DFT results

| Compound | Symmetry | System | Method | Remark | γ$_{surf}$ [J m-2] |
|---|---|---|---|---|---|
| PtO2 | Pa-3 | (111) surface, 8.5 Å film | WC | doubtful: it includes the strain energy of another functional's geometry | 1.50 |
| In$_2$CuAgS$_4$(100) surface | I-42m | film thickness 5.6 Å | HSE06 | - | 0.50 |
| Zn$_4$Cu$_4$Hf(100) surface | I4/mmm | film thickness 8.4 Å | HSE06 | doubtful: it includes the strain energy of another functional's geometry | 1.42 |
| CoY$_3$Te(010) surface | P2$_1$/m | film thickness 3.9 Å | PBEsol | - | 1.15 |
| Cu$_9$Ag(101) surface | P4/mmm | film thickness 7.7 Å | HSE06 | doubtful: it includes the strain energy of another functional's geometry | 1.39 |
| AuCu | Pm-3m | (110) surface, 8.6 Å film | HSE06 | doubtful: it includes the strain energy of another functional's geometry | 1.05 |
| InCuSc(10-10) surface | P-62m | film thickness 19.0 Å | HISS | doubtful: it includes the strain energy of another functional's geometry | 1.54 |
| Ga$_3$In$_2$AsSb$_4$(100) surface | Imm2 | film thickness 8.7 Å | HSE03 | doubtful: it includes the strain energy of another functional's geometry | 0.44 |
| Mg2CdZnTe4 | R3m | (11-20) surface, 9.0 Å film | PBEsol | - | 0.30 |
| K2SnBr4 | C2/m | (100) surface, 12.4 Å film | N12 | doubtful: it includes the strain energy of another functional's geometry | 0.05 |
| BiBa$_2$(100) surface | I4/mmm | film thickness 10.4 Å | PBEsol | - | 0.40 |
| AlGaInP$_3$(010) surface | Cc | film thickness 5.9 Å | WC | doubtful: it includes the strain energy of another functional's geometry | 0.96 |
| Au$_6$PdMg(100) surface | I4/mmm | film thickness 8.0 Å | PBEsol | - | 1.34 |
| Ga$_3$RhSr(100) surface | I4mm | film thickness 8.7 Å | HSEsol | doubtful: it includes the strain energy of another functional's geometry | 0.99 |
| Al$_4$Ag$_5$(110) surface | I4/mmm | film thickness 12.3 Å | vdW-DF3-opt1 | doubtful: it includes the strain energy of another functional's geometry | 1.09 |
| Zr$_2$Hf$_2$N$_3$(001) surface | C2/m | film thickness 10.8 Å | PET-MAD-S 1.6 (machine-learned potential) | - | 2.19 |
| Ga$_2$In$_2$STe$_5$(010) surface | Cm | film thickness 4.2 Å | PET-OMat-S (machine-learned potential) | - | 0.14 |
| V4Mo | R-3m | (0001) surface, 13.0 Å film | HSE06 | doubtful: it includes the strain energy of another functional's geometry | 3.18 |
| AlGa$_2$Ca(001) surface | Pnma | film thickness 16.7 Å | HSE06 | doubtful: it includes the strain energy of another functional's geometry | 0.92 |
| Al$_4$GaPAs$_4$(100) surface | Imm2 | film thickness 8.0 Å | HSE12s+SOC | doubtful: it includes the strain energy of another functional's geometry | 0.83 |
| Al$_5$Ag(10-10) surface | P-3m1 | film thickness 9.9 Å | mBEEF | doubtful: it includes the strain energy of another functional's geometry | 0.89 |
| TaVC$_2$(100) surface | C2/m | film thickness 6.5 Å | r2SCAN+SOC | doubtful: it includes the strain energy of another functional's geometry | 1.54 |
| B$_3$N$_2$P(100) surface | I-4m2 | film thickness 4.2 Å | r2SCAN+D3(BJ)-ATM | - | 1.87 |
| Nb$_3$N$_2$(10-11) surface | R-3c | film thickness 6.5 Å | r2SCAN | - | 2.51 |
| TaHf$_2$Ge$_6$(001) surface | C222 | film thickness 13.8 Å | HSE06 | doubtful: it includes the strain energy of another functional's geometry | 1.78 |
| Cd$_2$RbCsP$_2$(11-20) surface | P-3m1 | film thickness 6.6 Å | PET-MAD-S 1.6 (machine-learned potential) | - | 0.48 |
| Zr2Pt2AlBi | I-42d | (110) surface, 8.9 Å film | PET-OMat-S+D3(BJ) (machine-learned potential) | - | 1.96 |
| InRh$_2$Ba(10-10) surface | R-3m | film thickness 8.0 Å | LDA | - | 1.44 |
| Cd$_5$S$_2$Se$_3$(11-20) surface | R3m | film thickness 6.3 Å | vdW-DF3-opt2 | doubtful: it includes the strain energy of another functional's geometry | 0.47 |
| ZnPd$_4$Pt$_4$(110) surface | I4/mmm | film thickness 17.4 Å | r2SCAN | - | 1.77 |
| IrKF$_6$(11-20) surface | R-3m | film thickness 15.2 Å | HSE06 | - | 0.05 |
| HgSnS$_2$(110) surface | P-1 | film thickness 9.2 Å | r2SCAN | - | 0.20 |